Simulation summary

formula	space group	theory	⟨q_Bader⟩(Li) [e]	⟨q_Bader⟩(Ac) [e]	⟨q_Bader⟩(Bi) [e]	⟨q_Bader⟩(H) [e]
LiAcBiH	#156	DFT (r2SCAN)	0.85	1.78	-1.87	-0.76